Q: What does r2SCAN ΔSCF on r2SCAN+rVV10 geometries give for a surface W atom (bonded to 10 W, and to 2 C of the adsorbate; 0.1 Å above the adsorbate-free surface's top heavy atom; one of 2 alike) beside the adsorbed product of the step RuCp2 → Ru(C5H5)* + C5H5* on adsorbate-free W (110) facet (coverage 0.88 per nm²) (remark: its lab check passed, but had no case like this; the product may have lower forms)?
A: The W 4f7/2 core-level binding energy (CLBE, Fermi-level reference, aligned to one measured peak) is 31.29 eV, the W 4f7/2 binding energy shift relative to the substrate peak is -0.10 eV, the initial-state contribution to the W 4f7/2 core-level shift relative to the substrate peak is -0.02 eV and the core-hole screening contribution to the W 4f7/2 BE shift relative to the substrate signal is -0.08 eV.